SrB2H6 (R3m) by r²SCAN+rVV10 => E_f -0.4 eV atom⁻¹
V2MoO8 (Cm, monoclinic) by r2SCAN meta-GGA => E_f -2.3 eV atom⁻¹
BiN (Fm-3m, cubic) by r2SCAN meta-GGA => E_f 0.8 eV atom⁻¹
Sr(SCN)2 (Pnnm, orthorhombic) by GGA-PBEsol => E_f -0.4 eV atom⁻¹